Calculated properties

Within r2SCAN+rVV10, one Co atom on free-standing monolayer GaS with one S vacancy in the upper face (remark: not checked against measurements; a trap on the path costs more to leave; from below, a trap on the path costs more to leave; leaving the opening costs more) is found to have a penetration barrier from above, relative to the landing site of 1.44 eV and an out-of-plane diffusion barrier across the sheet from the bottom side, from the landing site of 0.45 eV.

single Fe atom on freestanding GaSe monolayer with one Se vacancy in the top Se layer was studied in r2SCAN+rVV10 (remark: not checked against measurements; a trap on the path costs more to leave; from below, a trap on the path costs more to leave; leaving the opening costs more), where its penetration barrier from above, relative to the landing site equals 1.31 eV and its out-of-plane diffusion barrier across the sheet from the bottom side, from the landing site equals 0.20 eV.

Cd adatom on freestanding h-BN monolayer with a one-ring, six-atom pore, 6 rim atoms each bonded to one H was studied in r2SCAN+rVV10 (remark: not checked against measurements), where its ΔE‡ for passage through the sheet, relative to the landing site equals 1.87 eV.

Within HSE06+rVV10 on r2SCAN+rVV10 geometries, one Pt atom on free-standing pristine monolayer GaS (remark: not checked against measurements; a trap on the path costs more to leave) is found to have a ΔE‡ for passage through the sheet, relative to the landing site of 0.99 eV.

Within HSE06+rVV10 on r2SCAN+rVV10 geometries, single Ru atom on freestanding 1H-WSe₂ monolayer with an Se divacancy formed by removing the top and bottom Se atoms of one column (remark: not checked against measurements; leaving the opening costs more) is found to have a ΔE‡ for passage through the sheet, relative to the landing site of 2.03 eV.

one Mn atom on a free-standing h-BN monolayer with a four-atom vacancy (one B atom plus its three nearest neighbors removed) was studied in r2SCAN+rVV10 (remark: not checked against measurements; the atom falls into the opening, which then holds it; leaving the opening costs more), where its ΔE‡ for passage through the sheet, relative to the landing site equals 0.00 eV.

K/1H-WSe₂ free-standing monolayer with a four-Se vacancy cluster made of two adjacent empty columns (one K atom) was studied in r2SCAN+rVV10 (remark: not checked against measurements), where its ΔE‡ for passage through the sheet, relative to the landing site equals 2.15 eV.

Within RPBE on r2SCAN+rVV10 geometries, one Rh atom on free-standing intact monolayer h-BN under 2% biaxial tension (remark: not checked against measurements) is found to have a ΔE‡ for passage through the sheet, relative to the landing site of 5.63 eV.

Within HSE06+rVV10 on r2SCAN+rVV10 geometries, one Cu atom on a free-standing trigonal-prismatic (1H) MoS₂ monolayer missing one S atom from its upper face (remark: not checked against measurements) is found to have a penetration barrier from above, relative to the landing site of 5.11 eV and an out-of-plane diffusion barrier across the sheet from the bottom side, from the landing site of 4.14 eV.

Within r2SCAN+rVV10, isolated Nb atom on a suspended pristine GaS monolayer (remark: not checked against measurements; the top is a crossing of two electronic states; a trap on the path costs more to leave; the highest hop lies on one face, not in the crossing) is found to have a ΔE‡ for passage through the sheet, relative to the landing site of 0.11 eV.

Mg adatom on freestanding h-BN monolayer with a one-ring, six-atom pore, 6 rim atoms each bonded to one H was studied in r2SCAN+rVV10 (remark: not checked against measurements), where its ΔE‡ for passage through the sheet, relative to the landing site equals 1.90 eV.

Within r2SCAN+rVV10, Cu adatom on free-standing 1H-WSe₂ monolayer with a WSe_3 vacancy cut from the upper face, one W removed with three of its Se neighbours (remark: not checked against measurements; leaving the opening costs more; this method shows no barrier at that structure) is found to have an out-of-plane diffusion barrier across the sheet from the bottom side, from the landing site of -0.01 eV.

Ga adatom on free-standing 1H-MoS₂ monolayer with a MoS_3 vacancy cut from the upper face, one Mo removed with three of its S neighbours was studied in rev-vdW-DF2 on r2SCAN+rVV10 geometries (remark: not checked against measurements; a trap on the path costs more to leave; from below, a trap on the path costs more to leave; leaving the opening costs more), where its penetration barrier from above, relative to the landing site equals 0.21 eV and its out-of-plane diffusion barrier across the sheet from the bottom side, from the landing site equals 0.21 eV.

one Ru atom on a free-standing graphene membrane from which one C atom has been removed was studied in r2SCAN+rVV10 (remark: not checked against measurements; leaving the opening costs more), where its ΔE‡ for passage through the sheet, relative to the landing site equals 4.03 eV.

Within r2SCAN+rVV10, free-standing monolayer 1H-MoS₂ with a 21.8°, S-S-bonded 5-7 tilt boundary and one adsorbed Re atom (remark: not checked against measurements; the atom falls into the opening, which then holds it; leaving the opening costs more) is found to have a ΔE‡ for passage through the sheet, relative to the landing site of 0.00 eV.

one Cl atom + free-standing SV graphene (one C vacancy) was studied in RPBE-D3(0) on r2SCAN+rVV10 geometries (remark: r2SCAN+rVV10 missed the one such barrier measured; the atom probably desorbs more easily than it passes; partly strain, at r2SCAN+rVV10's lattice constant), where its activation barrier for migration from the landing site through the 2D layer equals 4.61 eV.